Calculated properties

fluorinated m-HfO2(-111), F areal density 18.3 × 10¹⁴ cm⁻², reaction Hf* + 4 F* + PMe3(g) → Hf vacancy + HfF4(PMe3)(g) at a top Hf atom (originally bonded to already come out onto the surface, 6.3 Å from its site, and has 6 F), restructured surface, 1.31 nm² supercell
functional: rev-vdW-DF2//r2SCAN+rVV10
remark: not checked against measurements; the surface has many rebuilt forms, and lower ones may exist; the surface is metastable, as it has a lower form
ΔE_rxn per atom removed (overall reaction): 1.40 eV

Ga replacing Al at the 180° (21-30) DW in wurtzite-phase AlN, IDB* domain wall, kink-to-kink distance 2½ cells, step carried by the kinks already present, charge state q = 0, planar defect density of 1 per 123 Å² of wall
functional: PBEsol on r2SCAN+rVV10 geometries
remark: not checked against measurements
defect binding energy at the domain wall, where positive values favour binding: 0.001 eV
abs(ΔE) between the two domains: 0.000 eV

the gas-phase dissociative electron attachment e⁻ + InMe2(nPr) → InMe2⁻ + nPr
functional: r2SCAN-D4//ωB97X-D3(BJ)
remark: not checked against measurements
thermochemical onset at 0 K: 1.06 eV

4H-SiC(0001):OH (all top Si atoms singly terminated), C atom (bonded to 2 H, C and Al; one of 3 alike) of intact adsorbed AlEt3, adsorbate coverage of 1.02 per nm²
functional: r2SCAN ΔSCF on r2SCAN+rVV10 geometries
remark: its lab check passed, but had no case like this; an idealized termination
C 1s XPS binding energy referred to the vacuum level of the surface before adsorption and calibrated to a single measured peak: 287.57 eV
binding energy offset of the carbon 1s photoemission peak from the substrate's own peak: -0.08 eV
initial-state term of ΔEB(C 1s) relative to the substrate line: -1.59 eV
final-state contribution to the C 1s core-level shift relative to the substrate peak: 1.51 eV